Simulation summary

## LiI (P63/mmc)
r2SCAN+rVV10 results
mean Bader charge (Li): 0.91 e
mean Bader charge (I): -0.91 e